DFT results

monoclinic TaMo3N4 in C2/m | GGA-PBEsol | N(E) within ~0.4 eV of EF 0.437 states/eV per atom
Hf2ZrSi3N8 in P1 | GGA-PBEsol | atomic volume 11.6 Å³ per atom
C-type lutetium pyrosilicate(110), 15.8 Å thick layer | GGA-PBEsol | E_surf 1.07 J/m²
B1 niobium(IV) carbide, Si_C center, 12.5% Si substitution | GGA-PBEsol | N(E) within ~0.4 eV of EF 0.332 states/eV per atom
orthorhombic MnFe2Pd4Ni5 in Pmm2, Co_Ni center (next to 4 Fe, 4 Ni and 4 Pd), 20% Co substitution | r²SCAN | N(E) within ~0.4 eV of EF 0.572 states/eV per atom | spin polarization around the Fermi energy -52.21 % | total magnetic moment per cell 16.05 Bohr magnetons | highest spin magnetic moment among all atomic sites 3.746 Bohr magnetons
FeB-type titanium monosilicide(100) in Pnma, 9.8 Å thick layer | PET-OMAD-S (machine-learned potential) | E_surf 2.50 J/m²
PtS2 in P-3m1, sheet, 3 layers | PW91 (remark: doubtful: it includes the strain energy of another functional's geometry) | cleaving energy -0.23 J/m²
hexagonal ordered W0.5Mo0.5STe in P-6m2, P_S center, 1 out of 8 | rVV10 (remark: doubtful) | total magnetic moment per cell 0.247 Bohr magnetons | highest spin magnetic moment among all atomic sites 0.028 Bohr magnetons
rhombohedral ordered In0.5Ga0.5Se0.5Te0.5 in R3m, 2D form, 2L | PBE+D3(BJ) (remark: doubtful) | E_vac − E_VBM 5.20 eV
CoOs5 in R32 | PET-OMat-S (machine-learned potential) | heat of formation 0.05 eV/atom
trigonal Ta6C2N in P312, N_i^{0} center, supercell of 27 atoms | GGA-PBE | displacement d_max of the most displaced host atom 0.104 angstrom
CSiO4 in I41md, Ga substituting for C, 12.5% Ga | HSE06@PBE | computed maximum gap around the Fermi energy 4.087 eV | computed energy separation between the highest filled and lowest empty states 0.734 eV | total magnetic moment per cell 1 Bohr magnetons | highest spin magnetic moment among all atomic sites 0.252 Bohr magnetons
monoclinic ordered Sn0.0625Ge0.0625Si0.875 in Cm | GLLB-SC (remark: doubtful) | effective mass of electrons 0.27 m₀
trigonal AsSbCl3I3 in P3, 2D form, 1L nanosheet | HSE | computed min. direct gap 3.789 eV
monoclinic ordered Al0.25Ga0.75P0.25As0.5Sb0.25 in Cm | rev-vdW-DF2 | direction-averaged hole mass mh (harmonic mean) 0.105 m₀
trigonal V3Co2NiSi3 in P3m1, Zn_Ni center, 1 out of 4 | GGA-PBE | N(E) within ~0.4 eV of EF 0.558 states/eV per atom | spin polarization around the Fermi energy 19.13 % | total magnetic moment per cell 5.774 Bohr magnetons | highest spin magnetic moment among all atomic sites 0.998 Bohr magnetons
rhombohedral Ag2TaSbO6 in R-3 | MACE-MPA-0 (machine-learned potential) | heat of formation -1.60 eV/atom
trigonal Pb3S2Se in P-3m1 | HSE03 | computed min. direct gap 0.596 eV
monoclinic ordered Y3Sc0.5Ga0.5N4 in C2/m | r²SCAN+rVV10+SOC (remark: doubtful: it includes the strain energy of another functional's geometry) | heat of formation -1.78 eV/atom
TaNbAsP in Imm2 | r²SCAN | N(E) within ~0.2 eV of EF 0.132 states/eV per atom
trigonal Sn2GeSe6 in P-31m, 2D form, 1L nanosheet | r²SCAN+D3(BJ) | electron affinity χ 5.38 eV
diamond-cubic germanium(111), H-capped slab of thickness 16.6 Å | r²SCAN | electron affinity χ 4.09 eV
Ge6TeS5, 2D form | SevenNet-0 (machine-learned potential) | ΔE_mix vs. isostructural 2D GeTe and 2D GeS 14.59 meV atom⁻¹
BaPbHf2O6 in I-42m | SevenNet-0 (machine-learned potential) | heat of formation -3.01 eV/atom